Calculated properties

| crystal | symmetry | system | functional | remark | result |
|---|---|---|---|---|---|
| FeCoNi3(11-20) | R3m, rhombohedral | 7.4-Å-thick slab | PBEsol | - | near-Fermi-level density of states (DOS, window half-width ≈ 0.2 eV) 1.188 states/eV per atom; spin polarization around the Fermi energy -71.14 %; largest on-site spin moment 2.932 Bohr magnetons |
| Sc3SnO(100) | P4/mbm, tetragonal | 6.2-Å-thick slab | HSE06 | doubtful: it includes the strain energy of another functional's geometry | surface energy σ 1.26 J/m^2 |